Within optB88-vdW//r2SCAN+rVV10, the reaction Ru(tmm)(CO)3 → Ru(tmm)(CO)2* + CO* (Ru(tmm)(CO)3 = tricarbonyl(trimethylenemethane)ruthenium) at a full inhibitor layer of pyrrole (bound by pyrrole → C4H4N* + ½ H2; 3.9 per nm²) on TiN (100), bare (slab cell with a surface area of 1.78 nm²) (remark: not checked against measurements; from a constrained structure, not a true saddle; the inhibitors move aside, over an unknown barrier) is found to have a TS energy relative to separated reactants of 0.82 eV, an activation barrier from the adsorbed state of 1.92 eV and a shift of the transition-state energy by the inhibitor, inhibited less uninhibited surface, each at its best site of 1.39 eV. Within DFT (LDA), polar orthorhombic (Pca21) ZrO2 with Ce on 6.25% of the cation sites, with the dopants filling adjacent cation planes in turn, normal to the polar phase's b axis (stress-free, Zr30Ce2O64 cell, uniform polarization reversal through the tetragonal structure) (remark: the same calculation in r2SCAN+rVV10 missed its lab check; real films switch at far lower fields) is found to have an intrinsic coercive field from max. dE/dP along the path, forward switching of 9.0 MV/cm and an intrinsic coercive field from the maximum slope of the switching path, backward of 9.0 MV/cm. the reaction Ru(dmbd)(CO)3* → Ru(dmbd)(CO)2* + CO* on Ru(0001) precovered with 7.5 O per nm² (1.59 nm² cell, dmbd: 2,3-dimethylbutadiene) was studied in rev-vdW-DF2 (remark: this method missed its lab check on clean surfaces' barriers), where its ETS − E(gas-phase reactant) equals -2.15 eV and its difference in gas-referenced transition-state energy between the covered and clean surfaces (covered − clean) equals 1.41 eV. Within DFT-r2SCAN, an O atom (bonded to 4 Zn at 1.89 to 2.14 Å) in a-In–Ga–Zn–O with cation ratio In:Ga:Zn = 5:1:6 (defect-free, melt-quenched sample 1) (remark: such values missed their lab check; a learned potential made the glass) is found to have a ¹⁷O C_Q of -2.80 MHz and an asymmetry parameter η of the electric field gradient tensor of 0.69. An added O atom (bonded to 1 Ti at 1.70 Å and 1 Si at 1.81 Å with an angle of 160°; 2.0 Å into the amorphous SiO2 from the electrode's outer plane) at interstitial O (2.0 Å into the amorphous SiO2 from the electrode's outer plane) in a stack of amorphous HfO2 and amorphous SiO2 between TiN(001) electrodes with 1.7 more O per nm² was studied in r2SCAN ΔSCF (remark: atoms' shifts narrowly missed their lab check; one small model of the interface; the shift's zero is unsure by a few tenths of an eV; includes this model's interface dipole), where its O 1s core-level shift (CLS) referenced to the average binding energy 3 to 5.5 Å from the metal in amorphous HfO2 with the defect absent equals -1.77 eV. Within RPA@PBEsol//r2SCAN+rVV10, RuCp2 adsorbed on Si(100)-(2×1), with one OH and one H on each dimer, and every OH on the same side of the row (molecular adsorption, coverage 0.85 nm⁻²) (remark: not checked against measurements) is found to have an adsorption energy (negative if bound) of -0.63 eV. Within one-shot HSE06 on r2SCAN+rVV10 orbitals and geometries, a nonpolar o-phase (Pbcn) HfO2 (111) film with 5 layers of metal ions and vacuum on both sides (indices based on a 4.9 × 5.7 × 5.2 Å unit cell, bare surfaces) (remark: not checked against measurements; the k-mesh can miss a band edge) is found to have an average bulk-based EA of the two surfaces of 2.01 eV. An O atom (neighbours Ga at 1.83 Å (which has 4 O), In at 2.05 Å (5 O), In at 2.19 Å (6 O); 2.9 Å from the defect) at an O vacancy (charge 0; the missing O was bonded to 3 In; nearest metals In at 1.7 Å, In at 1.9 Å, In at 2.6 Å, Ga at 3.4 Å and Ga at 3.5 Å) in amorphous indium gallium oxide with an atomic In:Ga ratio of 1:1 (broadening of 1 eV, energy axis shifted so the ZnO peak matches experiment) was studied in LAK with a full core hole on r2SCAN geometries (remark: such values missed their lab check; a learned potential made the glass), where its O K-edge XANES onset energy at σ = 0.25 Mb equals 531.28 eV, its absorption-weighted mean photon energy ⟨E⟩ at the O K edge from 528 to 548 eV equals 538.68 eV, its location of the 1st of 4 maxima in the O K-edge absorption cross-section equals 533.8 eV, its O K-edge absorption peak energy (2nd of 4 peaks) equals 536.5 eV, its position of the 3rd of 4 oxygen K-edge X-ray absorption peaks equals 538.2 eV and its O K-edge XANES peak energy (peak 4 of 4) equals 544.7 eV. The reaction Ru(EtCp)2 → C14H17Ru* + H* (by C-H scission, and then H2O leaves to the gas; Ru(EtCp)2 = bis(ethylcyclopentadienyl)ruthenium) at a full inhibitor layer of aniline (bound by aniline + OH* → C6H6N* + H2O; 3.6 per nm²), less one molecule per cell, on wurtzite CoO(0001) with 5.7 bridging OH per nm² (a model of cobalt's native oxide) (1.40 nm² cell, gas at 10 Pa) was studied in transition-state theory on rev-vdW-DF2//r2SCAN+rVV10 (remark: not checked against measurements; an unconfirmed saddle; the reference layer relaxed to a lower form; this method nearly closes the oxide's gap; with estimated vibrations), where its Arrhenius activation energy referenced to the adsorbed state at 250 °C equals 1.93 eV, its log10 of the rate constant from the adsorbed state in s⁻¹ at 250 °C equals -6.2 and its log10 of the reaction probability per surface collision at 250 °C equals -17.6. Dissolved Ru in TiB2 [P6/mmm] (rich limits set by the pure elements or spontaneous vacancies, ignoring other compounds) was studied in DFT-r2SCAN (remark: this method missed its lab check; may not be converged with the cell's size; this route is in doubt), where its activation energy for Ti-vacancy-mediated diffusion at equilibrium under Ti-rich conditions, referenced to the most stable site equals 10.16 eV and its equilibrium activation energy for diffusion by the Ti vacancy mechanism, relative to its most stable site (B-rich limit) equals 6.79 eV. Within LAK on r2SCAN geometries, an In atom (with a share of the trapped electrons; neighbours O at 2.15, 2.17, 2.18 and 2.52 Å; nearest metal In at 2.77 Å; 2.07 Å from the defect) at an O vacancy holding one H (charge -1; as H on metal; the missing O was bonded to 2 In and 1 Ga; nearest metals In at 1.4 Å, In at 2.1 Å, Ga at 2.7 Å, Ga at 3.2 Å and Zn at 3.2 Å) in amorphous InGaZnO4 of low density (5.53 g/cm³) (remark: such values missed their lab check, which had only other elements; a learned potential made the glass; it may ionize in a larger cell; metals trap two of the electrons, and in HSE06 such forms are almost never as stable as charge +1) is found to have a ¹¹⁵In quadrupolar coupling constant C_Q of -333 MHz and an asymmetry parameter η of the electric field gradient tensor of 0.43. Zr-site Al in amorphous Zr61Ni39 (site-averaged) was studied in RPBE on r2SCAN geometries (remark: not checked against measurements; a learned potential made the glass; only 1 site gave a value; sites were chosen for an easy hop of the host's atom), where its solute–vacancy binding energy for an adjacent Zr vacancy (positive = attraction) equals 0.03 eV. An O atom (bonded to H and C, and to Mo of the surface) of intact adsorbed tBuCOOH on pristine molybdenum (110) substrate (adsorption density 0.89 nm⁻²) was studied in PBEsol ΔSCF on r2SCAN+rVV10 geometries (remark: its lab check passed, but had no case like this), where its binding energy Eb of the oxygen 1s level with respect to the Fermi energy after calibration to one experimental line equals 533.48 eV. a pair of neutral Li and Ir atoms in vacuum (ΔE = E_pair − ΣE_atom, lowest electronic state identified) was studied in scalar-relativistic CCSD(T) (remark: not checked against measurements), where its energy relative to the separated atoms at R = 0.4 Å equals 715.1 eV, its energy relative to the separated atoms at R = 0.45 Å equals 510.5 eV, its energy relative to the separated atoms at R = 0.5 Å equals 371.2 eV and its energy relative to the separated atoms at R = 0.6 Å equals 206.2 eV. A surface Zr atom (bonded to 6 O, and to F of the adsorbate; 1.3 Å below the adsorbate-free surface's top heavy atom) beside reacted HF (split into F (on Zr) and H (on O)) on clean monoclinic ZrO2(-111) slab (adsorption density 0.75 nm⁻²) was studied in HSE06 ΔSCF on r2SCAN+rVV10 geometries (remark: its lab check passed, but had no case like this; its calibration, in a metal, may not carry over; other products may be lower; less sure for a transition metal in a compound), where its Zr 3d5/2 XPS binding energy referred to the vacuum level of the surface before adsorption and calibrated to a single measured peak equals 186.91 eV. Within r2SCAN+rVV10, the reaction C10H23OSi* + H* → C10H24OSi at a full inhibitor layer of (dimethylamino)dimethyl(octyl)silane (bound by SiMe2(nOct)(NMe2) + H* → SiC10H23* + C2H7N; 2.7 per nm²) on OH-terminated amorphous Al2O3 (7.2 OH nm⁻²) (slab cell with a surface area of 1.11 nm²) (remark: crowded by its periodic images; one patch of a glass that a learned potential made; the slab has a lower form) is found to have a dTS(H–O) of the bond formed in the reaction of 1.19 angstrom, a dTS(O–H) of the bond cleaved in the reaction of 1.24 angstrom, a dTS(O–Al) of the bond cleaved in the reaction of 1.95 angstrom, a lower bound on ν_imag of the transition state of 829 cm-1 and a zero-point energy change from the reactant state to the transition state of -0.12 eV. Within DD-PBE0, nitrogen incorporated in place of oxygen in an amorphous In-Ga-O network (In-to-Ga ratio of 2 to 1) (O site originally coordinated by two Ga at 1.85 and 1.87 Å and one In at 2.30 Å) (remark: a learned potential made the glass; not checked against measurements, and a related check on crystals missed; a single hole may be bound too weakly; one site in one model; may include the glass's own relaxation) is found to have an effective Hubbard correlation energy U of the defect of 0.45 eV. YRhIn [P-62m] (r2SCAN structure) was studied in LAK, where its ⟨vF⟩ equals 4.34 ×10⁵ m/s. The reaction H* + H* → H2(g) (recombinative desorption) at two neighbouring top atoms (Ge-H and Ge-H) on H-terminated Si(111) (lateral cell area of 1.15 nm²) was studied in r2SCAN+rVV10, where its E_ZPE(TS) − E_ZPE(initial state) equals -0.09 eV and its ZPE contribution to the reaction energy, taken to the separated products equals -0.14 eV. Within CCSD(T)//ωB97X-D3(BJ), the gas-phase dissociation SiH3(tBu) → SiH3 + tBu (remark: not checked against measurements) is found to have a bond dissociation energy at 0 K of 3.38 eV. Within DFT-PBEsol, Pt5AgP [P4/mmm] (cell and coordinates from the r²SCAN meta-GGA) (remark: the lattice has imaginary phonons at 295 K in one or more functionals) is found to have an a-axis ρ₀λ figure of merit in the constant-mean-free-path approximation of 8.69 ×10⁻¹⁶ Ω m², a (ρ₀λ)_c, constant mean free path of 9.23 ×10⁻¹⁶ Ω m² and a ratio λ/⟨σ⟩ of mean free path to direction-averaged conductivity (constant λ) of 8.86 ×10⁻¹⁶ Ω m². Within rev-vdW-DF2//r2SCAN+rVV10, tetrakis(dimethylamido)hafnium adsorbed on a full inhibitor layer of 2,2,6,6-tetramethyl-3,5-heptanedione (enol) (bound by Hthd + OH* → C11H19O2* + H2O; 1.4 per nm²) on OH-terminated amorphous SiO2 (4.1 OH nm⁻²) (slab cell with a surface area of 1.45 nm²) (remark: not checked against measurements; one patch of a glass that a learned potential made; the reference layer relaxed to a lower form; the slab has a lower form) is found to have an adsorption energy of the intact molecule, negative when bound of -0.77 eV. Within r2SCAN-D4/SMD//B3LYP-D4, the aqueous oxidation of the Si-Si bond of SiH2(OH)-Si(GeH3)3 (a cluster model of SiGe) by peracetic acid (3 additional explicit water molecules, 1 M etchant, stepwise oxidation) (remark: this method missed its lab check; the change with temperature is unreliable) is found to have a common logarithm of the transition-state theory (TST) rate per bond per second in 1 molar etchant at 80 °C of 2.2. an overlayer of CH3O on Si-terminated CoSi2(111) (lateral cell area: 1.12 nm²) was studied in RPBE//rev-vdW-DF2 (remark: not checked against measurements; lies above a mixture of thinner and denser layers in rev-vdW-DF2), where its adlayer formation energy per adsorbate at 3.6 nm⁻², from CH4(g), H2O(g) and H2(g) equals 0.86 eV and its adlayer formation energy per adsorbate at 5.4 nm⁻², from CH4(g), H2O(g) and H2(g) equals 0.85 eV.